GaOSbSr (space group No. 186)
functional: the study of doping limits (r2SCAN+rVV10, against HSE06's band edges)
n-type doping limit below the conduction-band bottom: 0.13 eV
p-type doping limit above the valence-band top: -0.89 eV

ordered Zr0.5Ti0.5NiGe (space group No. 115)
functional: the study of doping limits (r2SCAN, against HSE06's band edges)
n-type doping limit below the conduction-band bottom: -0.82 eV

Ag2Ga3Mg2NaS8 (space group No. 7)
functional: the study of doping limits (r2SCAN, against HSE06's band edges)
n-type doping limit below the conduction-band bottom: 0.91 eV
p-type doping limit above the valence-band top: 0.71 eV
lower doping limit: 0.71 eV

As4Ba3Cu6Mg6P8Sr6 (space group No. 12)
functional: the study of doping limits (r2SCAN, against HSE06's band edges)
n-type doping limit below the conduction-band bottom: 0.03 eV
p-type doping limit above the valence-band top: -1.05 eV

Bi2S3 (space group No. 62)
functional: the study of doping limits (r2SCAN+rVV10, against HSE06's band edges)
n-type doping limit below the conduction-band bottom: 0.11 eV
p-type doping limit above the valence-band top: 0.58 eV

As2ClO10Pr5 (space group No. 12)
functional: the study of doping limits (r2SCAN, against HSE06's band edges)
n-type doping limit below the conduction-band bottom: 1.34 eV
p-type doping limit above the valence-band top: 1.52 eV

InRbTe2 (space group No. 140)
functional: the study of doping limits (r2SCAN+rVV10, against HSE06's band edges)
n-type doping limit below the conduction-band bottom: -0.39 eV

CdHg2Se3 (space group No. 9)
functional: the study of doping limits (r2SCAN+rVV10, against HSE06's band edges)
n-type doping limit below the conduction-band bottom: -0.85 eV
p-type doping limit above the valence-band top: -0.04 eV

BaMg2Sb2 (space group P-3m1)
functional: the study of doping limits (r2SCAN+rVV10, against HSE06's band edges)
n-type doping limit below the conduction-band bottom: -0.55 eV
p-type doping limit above the valence-band top: -0.14 eV
higher doping limit: -0.14 eV

CaO2 (space group No. 15)
functional: the study of doping limits (r2SCAN+rVV10, against HSE06's band edges)
n-type doping limit below the conduction-band bottom: 2.69 eV

BaO4Sn3 (space group No. 190)
functional: the study of doping limits (r2SCAN, against HSE06's band edges)
n-type doping limit below the conduction-band bottom: 0.52 eV
p-type doping limit above the valence-band top: 0.22 eV

Li6YN3 (space group C2/m)
functional: the study of doping limits (r2SCAN, against HSE06's band edges)
n-type doping limit below the conduction-band bottom: 1.12 eV

ordered MgSn0.5Si0.5As2 (space group No. 82)
functional: the study of doping limits (r2SCAN+rVV10, against HSE06's band edges)
n-type doping limit below the conduction-band bottom: 0.28 eV
p-type doping limit above the valence-band top: 0.46 eV
higher doping limit: 0.46 eV

B2GaIrO6 (space group No. 148)
functional: the study of doping limits (r2SCAN, against HSE06's band edges)
n-type doping limit below the conduction-band bottom: 1.79 eV

Sb4SiTe7 (space group No. 164)
functional: the study of doping limits (r2SCAN+rVV10, against HSE06's band edges)
n-type doping limit below the conduction-band bottom: 0.93 eV
p-type doping limit above the valence-band top: 0.58 eV

LiP3H2 (space group P21/c)
functional: the study of doping limits (r2SCAN, against HSE06's band edges)
n-type doping limit below the conduction-band bottom: 0.50 eV
p-type doping limit above the valence-band top: 0.40 eV
lower doping limit: 0.40 eV

In3LuO6 (space group No. 1)
functional: the study of doping limits (r2SCAN, against HSE06's band edges)
n-type doping limit below the conduction-band bottom: -1.24 eV
p-type doping limit above the valence-band top: 0.97 eV

BiO8V2Y (space group No. 119)
functional: the study of doping limits (r2SCAN, against HSE06's band edges)
n-type doping limit below the conduction-band bottom: 0.40 eV

gurimite (Ba3O8V2)
functional: the study of doping limits (r2SCAN, against HSE06's band edges)
n-type doping limit below the conduction-band bottom: -0.10 eV

Cu2O5Sc2Sr3Te2 (space group No. 139)
functional: the study of doping limits (r2SCAN, against HSE06's band edges)
n-type doping limit below the conduction-band bottom: 2.49 eV

Li4ZnGe2TeSe6 (space group Cc)
functional: the study of doping limits (r2SCAN+rVV10, against HSE06's band edges)
n-type doping limit below the conduction-band bottom: 1.09 eV

CuInMo2O8 (space group No. 15)
functional: the study of doping limits (r2SCAN, against HSE06's band edges)
n-type doping limit below the conduction-band bottom: 0.53 eV
p-type doping limit above the valence-band top: 0.10 eV

kappa-Ga2O3 (space group Pna21)
functional: the study of doping limits (r2SCAN, against HSE06's band edges)
n-type doping limit below the conduction-band bottom: -0.49 eV
p-type doping limit above the valence-band top: 1.64 eV
lower doping limit: -0.49 eV

W4Te7Se (space group P63mc)
functional: the study of doping limits (r2SCAN+rVV10, against HSE06's band edges)
n-type doping limit below the conduction-band bottom: -0.67 eV